{"formula": "Mg substituting for Al at the Σ11 (113)[1-10] symmetric tilt grain boundary in L12 Al3Sc", "case": "0.9 solute atoms per nm²", "xc": "RPBE", "remark": "not checked against measurements", "minimum E_seg with respect to an equivalent bulk Al₃Sc site (negative if bound) [eV]": -0.13}